First-principles data

Formula & Space group & Case & Theory & Remark & Result \\
\hline
bare monoclinic WO3(001) & - & ordered monolayer of the amine C12H27N (R-NH2 → RNH2*, R = dodecyl), 3.69 molecules per nm², 2 per cell & rev-vdW-DF2 & this kind of calculation missed its lab check & monolayer height, measured from the uncoated surface's highest atom to the molecules' highest atom with H omitted 9.8 Å \\
Si & Fd-3m & slip by 1/2[1-10] on (111), in the shuffle set, under 2% compressive biaxial strain in the plane & PBEsol on r²SCAN geometries & not checked against measurements & unstable stacking fault energy γ$_{usf}$ with relaxation only normal to the slip plane 1362 mJ/m² \\